Within LAK on r2SCAN geometries, InGaZnO₄:Si (R3m, 11.1% substitution on the Ga site, [Si] = 1.4×10²¹ cm⁻³) (crystal with Ga and Zn in separate layers, periodic array of neutral dopants, at the undoped r2SCAN lattice, no spin-orbit coupling) (remark: not checked against measurements) is found to have a Fermi level above the conduction band edge of 1.298 eV.